BiGa₂SbO₈ (space group Cmmm) by HSE06 => mean electron mass 0.20 m_e
Mn (space group I-43m), vanadium on a lattice site (site 1 of 4), 1 in 29 by GGA-PBEsol (remark: doubtful) => density of states within about 0.4 eV of the Fermi level 1.274 states/eV per atom, net spin moment of the cell 3.082 μB, largest spin moment on one atom 1.217 μB
Cu₇Ag₂ (space group R-3) by GGA-PBEsol => lowest optical phonon at the zone centre (negative if imaginary) 82.19 cm⁻¹
MgCN₂ (space group R-3m) by LDA => computed widest gap near the Fermi level 3.566 eV, computed gap between filled and empty levels 3.566 eV
MoHfN₂ (space group P-6m2), neutral Mo-on-Hf antisite defect, 32-atom cell by LDA => density of states within about 0.4 eV of the Fermi level 0.484 states/eV per atom
NaCl-type SnSe, Li dopant on a Sn site, 1 in 16 by SevenNet-0 (machine-learned potential) => substitution energy -1.31 eV
hexagonal GaInO₃ (space group P6₃/mmc), Fe dopant on a Ga site, 1 in 6 by HSE06 (remark: doubtful: two programs disagree under PBEsol) => substitution energy 0.68 eV
Ru₂TaHf (space group Fm-3m) by r²SCAN => volume 16.2 Å³/atom